Simulation summary

- Hf3Zr3SiC2N3 [Cm], (010) surface, 10.0 Å film: GGA-PBEsol work function Φ 3.02 eV